rhombohedral ordered TaSe0.25S1.75 [R3m] by SevenNet-0 (machine-learned potential) (remark: doubtful: it includes the strain energy of another functional's geometry) → mixing energy relative to TaSe2 and TaS2 in the R-3m structure 1.191 meV per atom